Computed values

Sc- and V-codoped o-ZrO₂ (Pca2₁), Sc at 9.38% and V at 9.38% of the cation sublattice, stress-free, one quasi-random Zr26Sc3V3O64 cell, single domain, axis 1 the long one and 3 along the polarization as counted from fluorite; LDA (remark: not checked against measurements); elastic tensor component C11: 234 GPa; elastic tensor component C22: 331 GPa; elastic tensor component C33: 292 GPa; elastic tensor component C23: 87 GPa; elastic tensor component C13: 25 GPa; elastic tensor component C12: 80 GPa
Al-substituted polar orthorhombic HfO₂ with Al on 6.25% of cation sites and 1.56% of the O sites vacant to compensate it, (001) film at -1% biaxial strain, one quasi-random Hf30Al2O63 cell, single domain, axis 1 the long one and 3 along the polarization as counted from fluorite; r2SCAN (remark: not checked against measurements); elastic tensor component C11: 359 GPa; elastic tensor component C22: 406 GPa; elastic tensor component C33: 422 GPa; elastic tensor component C23: 141 GPa; elastic tensor component C13: 102 GPa; elastic tensor component C12: 149 GPa
wurtzite AlN with Mg on 16.7% of the cation sites and Ta on 8.33% of the cation sites, (0001) film at -2% biaxial strain, one quasi-random Al36Mg8Ta4N48 cell, single domain; LDA (remark: not checked against measurements); elastic tensor component C11: 358 GPa; elastic tensor component C12: 161 GPa; elastic tensor component C13: 121 GPa; elastic tensor component C33: 329 GPa; elastic tensor component C44: 88 GPa
polar orthorhombic (Pca21) ZrO2 with Ta on 12.5% of the cation sites and compensating vacancies on 3.12% of the cation sites, stress-free, one quasi-random Zr27Ta4O64 cell, single domain, axis 1 the long one and 3 along the polarization as counted from fluorite; r2SCAN+rVV10 (remark: not checked against measurements); elastic tensor component C11: 350 GPa; elastic tensor component C22: 364 GPa; elastic tensor component C33: 349 GPa; elastic tensor component C23: 116 GPa; elastic tensor component C13: 102 GPa; elastic tensor component C12: 134 GPa